formula  space group  method  result
LiMgMn2GeAs(001) surface  P4/nmm, no. 129  r²SCAN  E_vac − EF 2.4 eV
LiPtO(AsO4)  P-1, no. 2  r²SCAN  net spin moment 0.0 μ_B/atom
LiCu2O3  I-4m2  r²SCAN  largest local moment 0.22 μ_B; Js 0.00 T; absolute DOS spin polarization at EF 0.00 %; min(E_non-FM) − EFM -8 meV per magnetic atom
chalcopyrite BeGeN2  -  r²SCAN  crystallographic density Dx 4.95 g/cm³; energy relative to competing phases -158 meV/atom; atomisation energy per atom 5.07 eV per atom